PBEsol run on tantalum vanadium nitride (TaV2N) in C2/m, (001) slab, 11.2 Å film finished: γ_surf = 3.8 J/m^2
HSE06 run on Au-Bi compound Au2Bi3 in P63/mmc, (0001) slab, 6.7 Å film (remark: doubtful: it includes the strain energy of another functional's geometry) finished: γ_surf = 0.5 J/m^2
PBEsol run on CaSbF6 in R-3, (10-10) surface, 8.7 Å film finished: γ_surf = 0.1 J/m^2
r²SCAN run on lanthanum iridium oxide (LaIrO4) in P21/c, (001) slab, 11.1 Å film finished: γ_surf = 1.0 J/m^2
r²SCAN run on scandium rhodium selenide (Sc7Rh2Se2) in Imm2, (010) slab, 7.0 Å film finished: γ_surf = 1.9 J/m^2
PET-OMat-S (machine-learned potential) run on C14 TiZn2(10-10) surface, 13.0 Å film finished: γ_surf = 1.5 J/m^2
PBEsol run on silver cadmium gallium selenide (AgCd2GaSe4) in Cm, (010) slab, 6.3 Å film finished: γ_surf = 0.3 J/m^2
r2SCAN+rVV10 run on Ni-Au-Zn compound NiAu2Zn in P4mm, (110) slab, 4.0 Å film finished: γ_surf = 1.5 J/m^2
HSE06 run on magnesium copper phosphide (MgCuP) in F-43m, (110) slab, 4.1 Å film finished: γ_surf = 0.7 J/m^2
HSE06 run on scandium digermanide(100) surface in Cmcm, 5.8 Å film (remark: doubtful: it includes the strain energy of another functional's geometry) finished: γ_surf = 1.6 J/m^2
PET-OMat-S (machine-learned potential) run on Ti-Ta-Nb compound TiTa4Nb5 in P4/mmm, (110) slab, 9.3 Å film finished: γ_surf = 2.0 J/m^2
HSE06 run on Ta-Mo compound Ta5Mo2 in I4/mmm, (101) slab, 9.6 Å film (remark: doubtful: it includes the strain energy of another functional's geometry) finished: γ_surf = 3.0 J/m^2